DFT results

We ran DFT-PBEsol on a neutral Ta-on-Si antisite (site 3 of 4) in TaSi2C3 (Cm) (36-atom cell, from the pure elements) and found that its defect formation energy is 1.29 eV.

We ran r²SCAN+SOC on neutral V_{Au} (site 3 of 3) in Au5Ag6Cu (Immm) (36-atom supercell, referenced to the pure elements) and found that its defect formation energy is 1.09 eV.

We ran DFT-r2SCAN on neutral V_{Si} in Mo2SiGe3 (Cm) (36-atom supercell, referenced to the pure elements) and found that its defect formation energy is 2.26 eV.

When neutral V_{Cl} (site 1 of 3) in Ru2Cl5I (Amm2) (32-atom supercell, referenced to the pure elements) is calculated with PET-MAD-S 1.6 (machine-learned potential) (remark: doubtful: it includes the strain energy of another functional's geometry), the defect formation energy is 2.61 eV.

We ran SG4 on neutral Se_{S} in Y4N2S2Se (C2/m) (27-atom supercell, referenced to the pure elements) (remark: doubtful: it includes the strain energy of another functional's geometry) and found that its defect formation energy is 0.26 eV.

When neutral V_{Al} (site 1 of 3) in NbRu5NiAl5 (I-4m2) (24-atom supercell, referenced to the pure elements) is calculated with r²SCAN+SOC (remark: doubtful: it includes the strain energy of another functional's geometry), the defect formation energy is 5.02 eV.

When neutral V_{P} in α-SrGeP2O8 (48-atom supercell, referenced to the pure elements) is calculated with DFT-PBEsol, the defect formation energy is 11.77 eV.

When neutral O_{i} in Ba3OS2 (P-3m1) (24-atom supercell, referenced to the pure elements) is calculated with DFT-HSE06 (remark: doubtful: it includes the strain energy of another functional's geometry), the defect formation energy is -0.92 eV.

We ran DFT-PBEsol on a neutral Pd-on-Lu antisite in LuPdAs (P31m) (27-atom cell, from the pure elements) and found that its defect formation energy is 2.94 eV.

We ran BEEF-vdW on a neutral Al vacancy (site 1 of 3) in Ti2Al5 (P-1) (28-atom cell, Al-rich) (remark: doubtful: it includes the strain energy of another functional's geometry) and found that its defect formation energy is 1.73 eV.

We ran DFT-PBEsol on neutral Mo_{Hf} in HfMoSb (I4/mmm) (30-atom supercell, referenced to the pure elements) and found that its defect formation energy is 2.00 eV.

When neutral V_{Mg} (14-fold site) in Mg4Ag3Ge (R-3m) (32-atom supercell, referenced to the pure elements) is calculated with DFT-PBEsol, the defect formation energy is 1.30 eV.

We ran r²SCAN+D3(BJ)-ATM on neutral Hf_{i} in HfAuAl (F-43m) (48-atom supercell, referenced to the pure elements) (remark: doubtful) and found that its defect formation energy is 2.15 eV.

When a neutral V vacancy in TaVMoRu (P4mm) (32-atom cell, from the pure elements) is calculated with r²SCAN+SOC (remark: doubtful: it includes the strain energy of another functional's geometry), the defect formation energy is 3.50 eV.

When neutral Co_{V} in TiVFeCo (F-43m) (32-atom supercell, referenced to the pure elements) is calculated with PET-OMat-S (machine-learned potential), the defect formation energy is 0.31 eV.

We ran vdW-DF-cx on neutral Hf_{i} in HfZr2Pd (P4/mmm) (32-atom supercell, referenced to the pure elements) (remark: doubtful: it includes the strain energy of another functional's geometry) and found that its defect formation energy is 3.71 eV.